DFT results

DFT-r2SCAN predicts that a (001)-oriented surface of Fe-Co compound FeCo3 in P4/mmm (terminated by Co over Co and Co and, on the other side, terminated by Co over Fe, Co and Fe) has an average surface energy of 2.75 J/m² and a mean surface stress (f_xx + f_yy)/2 (tension positive) of 2.7 N/m.